{"compound": "(Y, Cl) co-doped rutile TiO2 with 1 Y replacing Ti and 1 Cl replacing O in 8 formula units", "system": "lowest-energy config. found, stress = 0, SG Cm, ideal rutile axes, a ≤ b", "method": "PBEsol", "remark": "not checked against measurements; undoped rutile TiO2 comes out much too soft; includes local shifts around the defects", "average Ti polar off-centering along a [Å]": 0.097, "average Ti polar off-centering along b [Å]": 0.094, "avg. Ti polar shift ∥ c [Å]": 0.000}
{"compound": "rutile TiO2–HfO2 with (100) superlattice ordering", "system": "2 and 1 cation planes in turn, stress-free, space group Pnn2, the ideal rutile cell's axes", "method": "LDA", "remark": "not checked against measurements; the rutile cell can't hold a distortion that may lower it; undoped rutile TiO2 comes out much too soft", "average Ti polar off-centering along a [Å]": 0.000, "average Ti polar off-centering along b [Å]": 0.000, "avg. Ti polar shift ∥ c [Å]": 0.130}
{"compound": "perovskite SrTiO3 with 4 Ca for Sr in 8 formula units", "system": "one quasi-random cell, stress-free, space group Pmm2, pseudocubic axes a ≤ b ≤ c", "method": "r²SCAN+rVV10", "remark": "not checked against measurements; the perovskite cell's tilts and polarity may come from its cation order; omits the quantum motion that keeps real SrTiO3 non-polar; includes local shifts around the defects", "average Ti polar off-centering along a [Å]": 0.000, "average Ti polar off-centering along b [Å]": 0.000, "avg. Ti polar shift ∥ c [Å]": 0.159}
{"compound": "(110)-oriented SrTiO3/SrZrO3 perovskite superlattice", "system": "1/1 periodicity in cation planes, mechanically free, P21 space group, pseudocubic axes chosen so that a ≤ b", "method": "r²SCAN+rVV10", "remark": "not checked against measurements; omits the quantum motion that keeps real SrTiO3 non-polar", "average Ti polar off-centering along a [Å]": 0.000, "average Ti polar off-centering along b [Å]": 0.000, "avg. Ti polar shift ∥ c [Å]": 0.195}